Crystal, Space group, System, Theory, Remark, Shortest In-P bond length at the dislocation core [Å], Longest In–P bond length in the core [Å]
cubic InP (indium phosphide), F-43m, "non-dissociated screw dislocation, Burgers vector 1/2⟨110⟩, line along ⟨110⟩, core structure: shuffle set, in the middle of a six-membered ring, dipole array with cores 20 Å apart", r2SCAN, not checked against measurements, 2.50, 2.76